First-principles data

| compound | space group | system | functional | result | experiment |
|---|---|---|---|---|---|
| monoclinic Ag2CO3(001) surface | - | film thickness 5.0 Å | RPBE | computed bandgap energy 1.58 eV | bulk Ag2CO3 (monoclinic, P21/m): band gap = 2.5 eV |
| beta-LiAl | Fd-3m | - | DFT-r2SCAN | N(E) within ~0.2 eV of E_F 0.134 states/eV per atom | - |
| GaAlAsSb | P3m1, trigonal | - | DFT-r2SCAN | hole effective mass (harmonic mean over directions) 0.185 m_e | - |
| In3GaTe3Se | Immm, orthorhombic | - | DFT-PBEsol | N(E) within ~0.4 eV of E_F 0.389 states/eV per atom | - |